First-principles data

With r2SCAN+rVV10, we obtain for the (1 1 0) surface plane of Hg3Te2I2 in No. 199 an E_surf of 0.3 J/m2. With r2SCAN+rVV10, we obtain for the (4 1 0) surface plane of cesium dysprosium silver telluride (Cs2DyAg3Te4) in No. 62 an E_surf of 0.4 J/m2. Calculations on the (0 1 0) surface plane of Mn2AlB2 MAB phase in No. 65 with DFT (PBEsol) yield an E_surf of 2.7 J/m2. Calculations on the (1 0 0) surface plane of scandium carbide (Sc3C4) in No. 87 with DFT (PBEsol) yield an E_surf of 1.9 J/m2. Calculations on the (0 0 1) surface plane of Sc2Ti2ReIn intermetallic in No. 123 with DFT (PBEsol) yield an E_surf of 1.4 J/m2. Calculations on the (1 0 3) surface plane of sodium zinc tin germanide (Na2ZnSn4Ge) in No. 122 with r2SCAN meta-GGA yield an E_surf of 0.6 J/m2. Calculations on the (0 0 1) surface plane of sodium manganese iron oxide (NaMn2FeO6) in No. 12 with r2SCAN+U yield an E_surf of 0.4 J/m2. Calculations on the (1 1 0) surface plane of platinum boride (Pt2B) in No. 58 with r2SCAN meta-GGA yield an E_surf of 1.6 J/m2. Calculations on the (1 0 2) surface plane of yttrium iridium aluminum hydride (Y2IrAlH12) in No. 122 with r2SCAN meta-GGA yield an E_surf of 0.5 J/m2. With r2SCAN+rVV10, we obtain for the (0 0 1) surface plane of strontium hafnium tantalum oxide (Sr2HfTaO6) in No. 14 an E_surf of 1.5 J/m2. With r2SCAN meta-GGA, we obtain for the (10-10) surface plane of Ti6O9(BO3)N in No. 174 an E_surf of 0.9 J/m2. Calculations on the (0 2 1) surface plane of potassium silver aluminum oxide (K3AgAl4O8) in No. 19 with r2SCAN+rVV10 (remark: perhaps lowered by a distortion) yield an E_surf of 1.5 J/m2.